Crystal & observed & Functional & Result \\
\hline
2H delafossite CuYO2 & - & PBE+D2 & calculated E_g^dir 2.785 eV \\
body-centered cubic Mo & shear modulus = 125 GPa (bcc, polycrystal), Young's modulus = 317 GPa (polycrystal, as-rolled), C11 = 450 GPa (bcc), C12 = 176 GPa (single crystal, 293 K, ultrasonic) & DFT-PBEsol & DOS within ~0.2 eV of E_F 0.620 states/eV per atom; ⟨v_F⟩ 7.998 10⁵ m/s; VRH shear modulus G 125.4 GPa; E_VRH 327.7 GPa; single-crystal elastic constant C11 496.6 GPa; single-crystal elastic constant C12 174.8 GPa \\